Computed values

r²SCAN gives orthorhombic Cu1 Mg1 Sc1 Se3 (#63) an average on-site harmonic force constant for copper of 74 N/m, an average on-site harmonic force constant for magnesium of 31 N/m, an average on-site harmonic force constant for scandium of 99 N/m and an average on-site harmonic force constant for selenium of 100 N/m.